{"formula": "ilmenite-type ZnGeO3", "sg": "R-3, no. 148", "xc": "r2SCAN+D3(BJ)-ATM", "remark": "without LO-TO splitting", "maximum zone-center phonon frequency (no LO-TO splitting) [cm-1]": 713}
{"formula": "foordite SnNb2O6", "case": "ε_biax = -4.5% in the (001) plane, all other strains zero", "xc": "r²SCAN", "frequency of the lowest Γ-point optical mode (negative values denote imaginary frequencies) [cm-1]": 75.02, "average high-frequency dielectric constant": 6.729, "directionally averaged long-wavelength refractive index": 2.594}
{"formula": "La2Ru2GeSi", "sg": "P4mm", "case": "at 6 GPa", "xc": "HSE06", "frequency of the lowest Γ-point optical mode (negative values denote imaginary frequencies) [cm-1]": 106.0}
{"formula": "Cs2SnCl3Br", "sg": "I4mm, no. 107", "xc": "r²SCAN", "remark": "doubtful", "frequency of the lowest Γ-point optical mode (negative values denote imaginary frequencies) [cm-1]": -74.69}
{"formula": "Cd2Sn2AsP2Sb", "sg": "C2, no. 5", "xc": "r²SCAN", "remark": "doubtful: the gap is so narrow that the bands may be inverted", "CBM effective mass [m0]": 0.02}
{"formula": "ordered Cd0.5Zn0.5Te", "sg": "P-4m2, no. 115", "xc": "LAK", "remark": "doubtful: it includes the strain energy of another functional's geometry", "formation energy from the elements [eV atom⁻¹]": -0.59}
{"formula": "CdPb2SeTe2", "sg": "I-4m2, no. 119", "xc": "PBEsol+SOC", "remark": "without LO-TO splitting", "maximum zone-center phonon frequency (no LO-TO splitting) [cm-1]": 139}
{"formula": "Sc2Tl2SSe3", "sg": "P3m1, no. 156", "xc": "r²SCAN", "remark": "without LO-TO splitting", "maximum zone-center phonon frequency (no LO-TO splitting) [cm-1]": 316}
{"formula": "NbRuIrCo", "sg": "Pmmm, no. 47", "xc": "SevenNet-l3i5 (machine-learned potential)", "frequency of the lowest Γ-point optical mode (negative values denote imaginary frequencies) [cm-1]": 77.91}
{"formula": "Mg2CdZnO4", "sg": "Cm, no. 8", "case": "(001) plane strained biaxially by +0.5%", "xc": "HISS", "computed bandgap energy [eV]": 3.81}
{"formula": "Pb3Hf2SnO9", "sg": "P3m1, no. 156", "case": "same cell size and shape as Pb3Hf2TiO9", "xc": "HSE06", "average nearest-neighbour interatomic distance [angstrom]": 2.097, "average Sn-site bond length (6 nearest neighbors) [angstrom]": 2.038}
{"formula": "HgZnSeTe", "sg": "Cc", "xc": "PBEsol", "bulk modulus [GPa]": 51}
{"formula": "AlNbO4", "sg": "Pnc2, no. 30", "xc": "PBEsol", "bulk modulus [GPa]": 200}
{"formula": "Ca2FeH6", "sg": "Fm-3m, no. 225", "xc": "PBEsol", "ρ [g/cc]": 2.834, "average nearest-neighbour interatomic distance [angstrom]": 1.782, "lattice constant a [angstrom]": 6.931, "average Ca-site bond length (12 nearest neighbors) [angstrom]": 2.455}
{"formula": "NaIn2ClBr2", "sg": "I4/mmm, no. 139", "xc": "HSE06", "remark": "without LO-TO splitting", "maximum zone-center phonon frequency (no LO-TO splitting) [cm-1]": 220}
{"formula": "Hf2Ti2N3", "sg": "I4/mmm, no. 139", "xc": "optPBE-vdW", "remark": "doubtful: it includes the strain energy of another functional's geometry", "formation energy from the elements [eV atom⁻¹]": -1.63}
{"formula": "Al3GaN2PAs", "sg": "Cm, no. 8", "xc": "PBEsol", "formation energy from the elements [eV atom⁻¹]": -0.55}
{"formula": "MgCoMn3O8", "sg": "P63mc", "xc": "r²SCAN", "remark": "not the ground state; doubtful", "CBM effective mass [m0]": 2.17}
{"formula": "Sc2NiAl8", "sg": "P4/mmm, no. 123", "xc": "r²SCAN", "electronic DOS in a window of about ±0.4 eV centered on the Fermi energy [states/eV per atom]": 0.293}
{"formula": "Zr4AlGe", "sg": "I422, no. 97", "xc": "PET-OMAD-S (machine-learned potential)", "C44 [GPa]": 68.48, "ν (Hill average)": 0.274, "longitudinal sound velocity v_l (polycrystalline) [km s⁻¹]": 5.057, "polycrystalline shear wave velocity [km s⁻¹]": 2.821, "Debye temperature Θ_D from the average sound velocity [K]": 345.6}
{"formula": "W4Si3Ge5", "sg": "Imm2", "case": "at 5 GPa", "xc": "r²SCAN", "remark": "without LO-TO splitting", "maximum zone-center phonon frequency (no LO-TO splitting) [cm-1]": 380}
{"formula": "In4Al3P6Sb", "sg": "Cm, no. 8", "xc": "PET-MAD-S 1.6 (machine-learned potential)", "formation energy from the elements [eV atom⁻¹]": -0.45}
{"formula": "ZnCdAl3GaO8", "sg": "P-1, no. 2", "xc": "r²SCAN", "Γ-point frequency of the computational cell's topmost phonon branch [cm-1]": 735.3, "energy of mixing ΔE_mix (reference states: ZnCdGa4O8 and ZnCdAl4O8, both in space group C2/m) [meV/atom]": 8.024}
{"formula": "ordered Zr0.75Ti0.25O2", "sg": "P-43m, no. 215", "case": "(001) plane strained biaxially by -1.6%", "xc": "r²SCAN", "ε_s": 28.9}
{"formula": "Sr3Ti2SnO9", "sg": "P-3m1, no. 164", "xc": "LDA", "computed bandgap energy [eV]": 2.51}
{"formula": "MnGa", "sg": "Pm-3m, no. 221", "xc": "PBEsol", "electronic DOS in a window of about ±0.2 eV centered on the Fermi energy [states/eV per atom]": 0.846, "mean carrier speed at the Fermi energy [10⁵ m/s]": 3.032, "spin polarisation near the Fermi level [%]": -70.48, "maximum spin magnetic moment on a single atom [Bohr magnetons]": 1.819}
{"formula": "InSbS3", "sg": "Cmc2_1, no. 36", "xc": "MACE-MPA-0+D3(BJ) (machine-learned potential)", "formation energy from the elements [eV atom⁻¹]": -0.49}
{"formula": "FeNi2Ge", "sg": "Fm-3m, no. 225", "xc": "rMGGAC", "electronic DOS in a window of about ±0.2 eV centered on the Fermi energy [states/eV per atom]": 0.602, "mean carrier speed at the Fermi energy [10⁵ m/s]": 4.253, "spin polarisation near the Fermi level [%]": -40.80, "maximum spin magnetic moment on a single atom [Bohr magnetons]": 3.191}
{"formula": "NbAg5", "sg": "P4/mmm", "xc": "r²SCAN", "V/N [Å3/atom]": 17.3}
{"formula": "MnNiF6", "sg": "R-3, no. 148", "xc": "HSE06", "maximum spin magnetic moment on a single atom [Bohr magnetons]": 2.701}
{"formula": "Ta3Nb2CN4", "sg": "P-6m2, no. 187", "xc": "PBEsol", "C33 [GPa]": 827.1, "C44 [GPa]": 206.4, "ν (Hill average)": 0.228, "longitudinal sound velocity v_l (polycrystalline) [km s⁻¹]": 7.216, "polycrystalline shear wave velocity [km s⁻¹]": 4.286, "Debye temperature Θ_D from the average sound velocity [K]": 640.1}
{"formula": "MgYPdRh", "sg": "F-43m, no. 216", "xc": "PBEsol+DMFT", "largest long-lived d-shell local moment in the paramagnetic state [Bohr magnetons]": 0.025, "largest unscreened (instantaneous) d-shell local moment [Bohr magnetons]": 1.074, "quasiparticle mass enhancement": 1.039}